According to SCAN, Ag₆SbAsO₈ [#195] has a volume of 15 Å3/atom.